Q: What does ωB97M-V/SMD//B3LYP-D4 give for the aqueous cleavage of the Si-Sb bond of SiH2(OH)-SbH2 (a cluster model of antimony-doped silicon) by HF2⁻ (3 further explicit waters, etchant at 1 mol/L, associative path) (remark: this method missed its lab check; the change with temperature is unreliable; the vibrations don't confirm a saddle)?
A: The overall free-energy barrier ΔG‡ (80 °C, largest climb from the reactants or any earlier minimum) is 57.7 kJ/mol and the log10 of the Eyring rate constant per bond (s⁻¹) at 80 °C and 1 M etchant is 4.3.

Task: estimate the ωB97M-V/SMD//B3LYP-D4 result for the aqueous cleavage of the Ti-N bond of Ti(NH2)3-NHTi(NH2)3 (a cluster model of a nitrogen-rich nitride of Ti) by HF with H3O⁺ (3 further explicit waters, etchant at 1 mol/L, its parts already together, a path on which the metal first binds the new group) (remark: this method missed its lab check; the change with temperature is unreliable; the vibrations don't confirm a saddle; a lower path may exist; the metal has fewer neighbors than in many solids, so may react far more easily than its film; the metal may hold too few waters; ωB97M-V's barriers on metals are below measured ones; forms with a further bridge, which can be much lower, were left out).
Answer: overall free-energy barrier ΔG‡ (80 °C, largest climb from the reactants or any earlier minimum) 125.2 kJ/mol and log10 of the Eyring rate constant per bond (s⁻¹) at 80 °C and 1 M preassociated etchant -5.6

Q: What does ωB97M-V/SMD//B3LYP-D4 give for the aqueous cleavage of the Si-O bond of Si(CH3)2(OH)-OSi(OH)3 (a cluster model of a low-k organosilicate) by H3PO4 (3 further explicit waters, etchant at 1 mol/L, direct path with no adduct) (remark: this method missed its lab check; the change with temperature is unreliable)?
A: The overall free-energy barrier ΔG‡ (80 °C, largest climb from the reactants or any earlier minimum) is 106.3 kJ/mol, the log10 of the Eyring rate constant per bond (s⁻¹) at 80 °C and 1 M etchant is -2.9, the overall free-energy barrier ΔG‡ (160 °C, largest climb from the reactants or any earlier minimum) is 123.4 kJ/mol and the log10 of the Eyring rate constant per bond (s⁻¹) at 160 °C and 1 M etchant is -1.9.

Task: estimate the ωB97M-V/SMD//B3LYP-D4 result for Ge-Ge bond cleavage by F⁻ in the germanium cluster model GeHF2-GeH3 in water (3 further explicit waters, etchant at 1 mol/L, associative path) (remark: this method missed its lab check; the change with temperature is unreliable; B3LYP-D4 and ωB97M-V disagree, so the saddle may be misplaced; ωB97M-V's barriers for Ge and SiGe are far above those from measured etch rates).
Answer: overall free-energy barrier ΔG‡ (80 °C, largest climb from the reactants or any earlier minimum) 136.1 kJ/mol and log10 of the Eyring rate constant per bond (s⁻¹) at 80 °C and 1 M etchant -7.3

Q: What does ωB97M-V/SMD//B3LYP-D4 give for the aqueous cleavage of the Si-O bond of Si(OH)2-O in the ring Si(OH)2O(SiH2O)3 (a cluster model of SiO2) by HF with H3O⁺ (3 further explicit waters, etchant at 1 mol/L, its parts already together, associative path) (remark: this method missed its lab check; the change with temperature is unreliable)?
A: The overall free-energy barrier ΔG‡ (80 °C, largest climb from the reactants or any earlier minimum) is 70.8 kJ/mol and the log10 of the Eyring rate constant per bond (s⁻¹) at 80 °C and 1 M preassociated etchant is 2.4.

Task: estimate the ωB97M-V/SMD//B3LYP-D4 result for HF-mediated Ti–O bond scission in the TiO2 model cluster Ti(OH)3-OTi(OH)3 in water (3 further explicit waters, etchant at 1 mol/L, a path on which the metal first binds the new group) (remark: this method missed its lab check; the change with temperature is unreliable; the metal has fewer neighbors than in many solids, so may react far more easily than its film; the metal may hold too few waters; ωB97M-V's barriers on metals are below measured ones; forms with a further bridge, which can be much lower, were left out).
Answer: overall free-energy barrier ΔG‡ (80 °C, largest climb from the reactants or any earlier minimum) 49.5 kJ/mol and log10 of the Eyring rate constant per bond (s⁻¹) at 80 °C and 1 M etchant 5.5

Q: What does ωB97M-V/SMD//B3LYP-D4 give for the aqueous SiCl(OH)2-Cl + HF reaction (Si-Cl cleavage) (3 further explicit waters, etchant at 1 mol/L, associative path) (remark: this method missed its lab check; the change with temperature is unreliable)?
A: The overall free-energy barrier ΔG‡ (80 °C, largest climb from the reactants or any earlier minimum) is 54.7 kJ/mol and the log10 of the Eyring rate constant per bond (s⁻¹) at 80 °C and 1 M etchant is 4.8.

Q: What does ωB97M-V/SMD//B3LYP-D4 give for aqueous-phase Si-N cleavage by HF + AcOH in Si(OH)3-N(SiH3)2 (SiN cluster model) (3 further explicit waters, etchant at 1 mol/L, its parts already together, associative path) (remark: this method missed its lab check; the change with temperature is unreliable; ωB97M-V's Si-N barriers are far below those from measured etch rates)?
A: The overall free-energy barrier ΔG‡ (80 °C, largest climb from the reactants or any earlier minimum) is 76.1 kJ/mol and the log10 of the Eyring rate constant per bond (s⁻¹) at 80 °C and 1 M preassociated etchant is 1.6.

Q: What does ωB97M-V/SMD//B3LYP-D4 give for Si–Ge bond cleavage in Si(GeH3)2(OH)-GeH3 (a cluster model of SiGe) by OH⁻ in aqueous solution (3 further explicit waters, etchant at 1 mol/L, associative path) (remark: this method missed its lab check; the change with temperature is unreliable; ωB97M-V's barriers for Ge and SiGe are far above those from measured etch rates)?
A: The overall free-energy barrier ΔG‡ (80 °C, largest climb from the reactants or any earlier minimum) is 61.0 kJ/mol and the log10 of the Eyring rate constant per bond (s⁻¹) at 80 °C and 1 M etchant is 3.8.

Q: What does ωB97M-V/SMD//B3LYP-D4 give for the aqueous cleavage of the Si-Sb bond of SiH2(OH)-SbH2 (a cluster model of antimony-doped silicon) by HF (3 further explicit waters, etchant at 1 mol/L, associative path) (remark: this method missed its lab check; the change with temperature is unreliable)?
A: The overall free-energy barrier ΔG‡ (80 °C, largest climb from the reactants or any earlier minimum) is 66.1 kJ/mol and the log10 of the Eyring rate constant per bond (s⁻¹) at 80 °C and 1 M etchant is 3.1.

Q: What does ωB97M-V/SMD//B3LYP-D4 give for H3PO4-mediated Si–O bond scission in the SiO2 model cluster Si(OSiH3)2F-OSiH3 in water (3 further explicit waters, etchant at 1 mol/L, associative path) (remark: this method missed its lab check; the change with temperature is unreliable)?
A: The overall free-energy barrier ΔG‡ (80 °C, largest climb from the reactants or any earlier minimum) is 69.8 kJ/mol, the log10 of the Eyring rate constant per bond (s⁻¹) at 80 °C and 1 M etchant is 2.5, the overall free-energy barrier ΔG‡ (160 °C, largest climb from the reactants or any earlier minimum) is 88.4 kJ/mol and the log10 of the Eyring rate constant per bond (s⁻¹) at 160 °C and 1 M etchant is 2.3.

Q: What does ωB97M-V/SMD//B3LYP-D4 give for aqueous Si-O scission with F⁻ as the etching species (Si(OH)F2-OSiH3 cluster for SiO2) (3 further explicit waters, etchant at 1 mol/L, associative path) (remark: this method missed its lab check; the change with temperature is unreliable)?
A: The overall free-energy barrier ΔG‡ (80 °C, largest climb from the reactants or any earlier minimum) is 72.3 kJ/mol and the log10 of the Eyring rate constant per bond (s⁻¹) at 80 °C and 1 M etchant is 2.2.

Task: estimate the ωB97M-V/SMD//B3LYP-D4 result for the aqueous oxidation of the Si-Si bond of SiH3-SiH3 (a cluster model of silicon) by H2O2 with HCl (3 further explicit waters, etchant at 1 mol/L, its parts already together, one-step oxidation) (remark: this method missed its lab check; the change with temperature is unreliable).
Answer: overall free-energy barrier ΔG‡ (80 °C, largest climb from the reactants or any earlier minimum) 150.3 kJ/mol and log10 of the Eyring rate constant per bond (s⁻¹) at 80 °C and 1 M preassociated etchant -9.4

Task: estimate the ωB97M-V/SMD//B3LYP-D4 result for aqueous Zr-O scission with Cl⁻ as the etching species (Zr(OH)3-OZr(OH)3 cluster for ZrO2) (3 further explicit waters, etchant at 1 mol/L, a path on which the metal first binds the new group) (remark: this method missed its lab check; the change with temperature is unreliable; the metal has fewer neighbors than in many solids, so may react far more easily than its film; the metal may hold too few waters; ωB97M-V's barriers on metals are below measured ones; forms with a further bridge, which can be much lower, were left out).
Answer: overall free-energy barrier ΔG‡ (80 °C, largest climb from the reactants or any earlier minimum) 55.1 kJ/mol and log10 of the Eyring rate constant per bond (s⁻¹) at 80 °C and 1 M etchant 4.7

Task: estimate the ωB97M-V/SMD//B3LYP-D4 result for the cleavage of the Ge-O bond in the Ge model cluster GeH2(GeH3)-OH by aqueous H3PO4 (3 further explicit waters, etchant at 1 mol/L, associative path) (remark: this method missed its lab check; the change with temperature is unreliable).
Answer: overall free-energy barrier ΔG‡ (80 °C, largest climb from the reactants or any earlier minimum) 58.1 kJ/mol, log10 of the Eyring rate constant per bond (s⁻¹) at 80 °C and 1 M etchant 4.3, overall free-energy barrier ΔG‡ (160 °C, largest climb from the reactants or any earlier minimum) 73.2 kJ/mol and log10 of the Eyring rate constant per bond (s⁻¹) at 160 °C and 1 M etchant 4.1

Task: estimate the ωB97M-V/SMD//B3LYP-D4 result for the cleavage of the Si–H bond in the SiH(SiH3)2–H cluster model of silicon by F⁻ in aqueous solution (4 further explicit waters, etchant at 1 mol/L, associative path) (remark: this method missed its lab check; the change with temperature is unreliable).
Answer: overall free-energy barrier ΔG‡ (80 °C, largest climb from the reactants or any earlier minimum) 121.8 kJ/mol and log10 of the Eyring rate constant per bond (s⁻¹) at 80 °C and 1 M etchant -5.2